Within DFT (PBE), NaLiSb2F12 (R-3m) (on the lattice of NaLiAs2F12) is found to have an effective mass of electrons of 0.94 mₑ.

W2MoO9 (tungsten molybdenum oxide) (P-3m1) was studied in r2SCAN meta-GGA, where its cell parameter a equals 5.379 Å, its lattice parameter c equals 6.586 Å, its density equals 6.115 g cm⁻³ and its nearest-neighbor distance averaged over all atoms equals 1.899 Å.